| formula | symmetry | case | functional | remark | result |
|---|---|---|---|---|---|
| H loss from HN(CH3)2* to give N(CH3)2* and H* on the Si-terminated (10-11) facet of hexagonal-phase MoSi2 | - | - | rev-vdW-DF2 | - | d_TS(N-H), breaking bond 1.44 Å; modulus of the imaginary harmonic frequency of the transition structure on a rigid slab 1111 cm⁻¹; transition-state net Bader charge of the adsorbate -0.59 e; ΔZPE‡ (forward) -0.21 eV |
| gaseous IrH(CO)2⁻ | - | doublet, anion of: dicarbonylhydridoiridium | ωB97X-D3(BJ) | - | zero-point vibrational energy 0.602 eV; lowest vibrational frequency in the harmonic approximation 84 cm⁻¹; highest harmonic frequency ω_max 2018 cm⁻¹ |
| β-Si3N4 | P63/m | O on N's site next to a vacancy of N, charge +1, spin 1/2, on the N site with 3 Si at a mean 1.73 Å and the N site with 3 Si at a mean 1.74 Å, about Cs symmetry, nucleus: Si with 3 N at 1.71 Å, 2.51 Å from the atom with the most spin | DFT-HSE06 | this charge is never the stable one; the isotropic part lacks core polarization | weakest principal silicon-29 hyperfine coupling -240 MHz; ²⁹Si A-tensor principal component of second-largest magnitude -242 MHz; largest-magnitude principal component of A(²⁹Si) -322 MHz |
| process TiHF3(g) + e⁻ → TiF3(g) + H⁺(g) + 2e⁻ | - | - | B2GP-PLYP-D3(BJ)//ωB97X-D3(BJ) | not checked against measurements | E_th (thermochemical, 0 K) 15.88 eV |
| amorphous HfO2 with 6.7 F per nm² | - | ligand transfer F* + Hacac → acac* + HF, which hands acac to a top Hf atom (originally bonded to 5 F and 1 O), 1.19 nm² cell | HSE06-D3(BJ)//r²SCAN+rVV10 | r2SCAN+rVV10 missed its lab check on barriers; a higher saddle may lie on the way; one patch of a glass that a learned potential made; the barrier may be largely the molecule's release from another site; the product has a lower form; the saddle may be that of another motion; the surface is metastable, as it has a lower form | overall energy barrier, desorption included (largest energy rise from any state to any later state) 1.84 eV |
| TaO2⁻ formation through loss of neutral OH in DEA to gaseous TaO2(OH) | - | - | r²SCAN-D4//ωB97X-D3(BJ) | not checked against measurements | E_th (thermochemical, 0 K) 2.94 eV |
| amorphous GaZnO_x (Ga/Zn = 2/1) | - | Ga atom (bonded to 5 O; to 4 O without the defect; 3.70 Å from the defect) at an O vacancy holding one H (charge +1; as H on metal; the missing O was bonded to 3 Ga; nearest metals Ga at 1.8 Å, Ga at 2.0 Å, Ga at 2.3 Å, Ga at 3.3 Å and Zn at 3.4 Å) | LAK on r²SCAN geometries | such values missed their lab check; a learned potential made the glass | ⁷¹Ga NMR quadrupolar coupling parameter C_Q -16.1 MHz |
| gaseous AlH(NMe2) | - | name: (dimethylamido)hydridoaluminium | ωB97M-V//ωB97X-D3(BJ) | - | Al 3p AO contribution to the ionized MO (vertical ionization) 46 %; Al 3s AO contribution to the ionized MO (vertical ionization) 30 %; H 1s AO contribution to the ionized MO (vertical ionization) 12 %; hole-orbital weight outside the occupied free-atom shells (vertical ionization) 6 %; √⟨r²⟩ of the orbital emptied upon vertical ionization 1.7 Å |